Calculations on monoclinic Pt3Si (C2/m) with r²SCAN+rVV10//rev-vdW-DF2 (remark: not checked against measurements) yield a Gibbs energy of formation, harmonic approximation, 200 °C of -0.530 eV atom⁻¹, a Gibbs energy of formation, harmonic approximation, 300 °C of -0.531 eV atom⁻¹ and a Gibbs energy of formation, harmonic approximation, 400 °C of -0.532 eV atom⁻¹.
With r²SCAN+rVV10//rev-vdW-DF2, we obtain for hexagonal Co3Si (P63/mmc) (remark: not checked against measurements) a Gibbs energy of formation, harmonic approximation, 200 °C of -0.171 eV atom⁻¹, a Gibbs energy of formation, harmonic approximation, 300 °C of -0.170 eV atom⁻¹ and a Gibbs energy of formation, harmonic approximation, 400 °C of -0.170 eV atom⁻¹.
Calculations on hexagonal ZrCl3 (P63/mcm) with r²SCAN+rVV10//rev-vdW-DF2 (remark: not checked against measurements; has imaginary modes; open d shells are described poorly without a U) yield a free energy of formation at 200 °C from solid zirconium and Cl2 gas at 1 bar, with harmonic phonons of -1.813 eV atom⁻¹, a free energy of formation at 300 °C from solid zirconium and Cl2 gas at 1 bar, with harmonic phonons of -1.756 eV atom⁻¹ and a free energy of formation at 400 °C from solid zirconium and Cl2 gas at 1 bar, with harmonic phonons of -1.699 eV atom⁻¹.
With r²SCAN+rVV10//rev-vdW-DF2, we obtain for MoAl12 (Im-3) (remark: not checked against measurements) a Gibbs energy of formation, harmonic approximation, 200 °C of -0.097 eV atom⁻¹, a Gibbs energy of formation, harmonic approximation, 300 °C of -0.094 eV atom⁻¹ and a Gibbs energy of formation, harmonic approximation, 400 °C of -0.092 eV atom⁻¹.
With rev-vdW-DF2, we obtain for tetragonal ZrAl3 (remark: not checked against measurements) a Gibbs energy of formation, harmonic approximation, 200 °C of -0.466 eV atom⁻¹, a Gibbs energy of formation, harmonic approximation, 300 °C of -0.459 eV atom⁻¹ and a Gibbs energy of formation, harmonic approximation, 400 °C of -0.453 eV atom⁻¹.
Calculations on B2 RhAl (Pm-3m) with RPBE//rev-vdW-DF2 (remark: not checked against measurements) yield a Gibbs energy of formation, harmonic approximation, 200 °C of -1.042 eV atom⁻¹, a Gibbs energy of formation, harmonic approximation, 300 °C of -1.037 eV atom⁻¹ and a Gibbs energy of formation, harmonic approximation, 400 °C of -1.033 eV atom⁻¹.
With optB88-vdW//rev-vdW-DF2, we obtain for β′-CuZn (remark: not checked against measurements; has imaginary modes) a Gibbs energy of formation, harmonic approximation, 200 °C of -0.082 eV atom⁻¹, a Gibbs energy of formation, harmonic approximation, 300 °C of -0.083 eV atom⁻¹ and a Gibbs energy of formation, harmonic approximation, 400 °C of -0.084 eV atom⁻¹.
With RPBE//rev-vdW-DF2, we obtain for monoclinic NbBr4 (C2/m) (remark: not checked against measurements) a free energy of formation at 200 °C from solid niobium and Br2 gas at 1 bar, with harmonic phonons of -0.543 eV atom⁻¹, a free energy of formation at 300 °C from solid niobium and Br2 gas at 1 bar, with harmonic phonons of -0.479 eV atom⁻¹ and a free energy of formation at 400 °C from solid niobium and Br2 gas at 1 bar, with harmonic phonons of -0.416 eV atom⁻¹.
Calculations on monoclinic CuBr2 (C2/m) with rev-vdW-DF2 (remark: not checked against measurements; has imaginary modes; open d shells are described poorly without a U) yield a free energy of formation at 200 °C from solid copper and Br2 gas at 1 bar, with harmonic phonons of -0.283 eV atom⁻¹, a free energy of formation at 300 °C from solid copper and Br2 gas at 1 bar, with harmonic phonons of -0.240 eV atom⁻¹ and a free energy of formation at 400 °C from solid copper and Br2 gas at 1 bar, with harmonic phonons of -0.198 eV atom⁻¹.
Calculations on monoclinic Mo8P5 (Pm) with rev-vdW-DF2 (remark: not checked against measurements) yield a ΔGf(200 °C) in the harmonic approximation, relative to solid Mo and black P of -0.491 eV atom⁻¹, a ΔGf(300 °C) in the harmonic approximation, relative to solid Mo and black P of -0.489 eV atom⁻¹ and a ΔGf(400 °C) in the harmonic approximation, relative to solid Mo and black P of -0.487 eV atom⁻¹.
Calculations on Nb7P4 (C2/m) with r²SCAN+rVV10//rev-vdW-DF2 (remark: not checked against measurements) yield a ΔGf(200 °C) in the harmonic approximation, relative to solid Nb and black P of -0.962 eV atom⁻¹, a ΔGf(300 °C) in the harmonic approximation, relative to solid Nb and black P of -0.956 eV atom⁻¹ and a ΔGf(400 °C) in the harmonic approximation, relative to solid Nb and black P of -0.950 eV atom⁻¹.
With rev-vdW-DF2, we obtain for monoclinic MoO2 (P21/c) (remark: not checked against measurements) a free energy of formation at 200 °C from solid molybdenum and O2 gas at 1 bar, with harmonic phonons of -1.773 eV atom⁻¹, a free energy of formation at 300 °C from solid molybdenum and O2 gas at 1 bar, with harmonic phonons of -1.710 eV atom⁻¹ and a free energy of formation at 400 °C from solid molybdenum and O2 gas at 1 bar, with harmonic phonons of -1.648 eV atom⁻¹.
With RPBE//rev-vdW-DF2, we obtain for wurtzite CuH (remark: not checked against measurements) a free energy of formation at 200 °C from solid copper and H2 gas at 1 bar, with harmonic phonons of 0.324 eV atom⁻¹, a free energy of formation at 300 °C from solid copper and H2 gas at 1 bar, with harmonic phonons of 0.351 eV atom⁻¹ and a free energy of formation at 400 °C from solid copper and H2 gas at 1 bar, with harmonic phonons of 0.379 eV atom⁻¹.
Calculations on Sc7P3 (P63mc) with rev-vdW-DF2 (remark: not checked against measurements) yield a ΔGf(200 °C) in the harmonic approximation, relative to solid Sc and black P of -0.998 eV atom⁻¹, a ΔGf(300 °C) in the harmonic approximation, relative to solid Sc and black P of -0.996 eV atom⁻¹ and a ΔGf(400 °C) in the harmonic approximation, relative to solid Sc and black P of -0.994 eV atom⁻¹.
With RPBE//rev-vdW-DF2, we obtain for AlB2-type ZrB2 (P6/mmm) (remark: not checked against measurements) a Gibbs energy of formation, harmonic approximation, 200 °C of -0.984 eV atom⁻¹, a Gibbs energy of formation, harmonic approximation, 300 °C of -0.980 eV atom⁻¹ and a Gibbs energy of formation, harmonic approximation, 400 °C of -0.976 eV atom⁻¹.
With optB88-vdW//rev-vdW-DF2, we obtain for orthorhombic Nb2P (Pmma) (remark: not checked against measurements) a ΔGf(200 °C) in the harmonic approximation, relative to solid Nb and black P of -0.774 eV atom⁻¹, a ΔGf(300 °C) in the harmonic approximation, relative to solid Nb and black P of -0.767 eV atom⁻¹ and a ΔGf(400 °C) in the harmonic approximation, relative to solid Nb and black P of -0.760 eV atom⁻¹.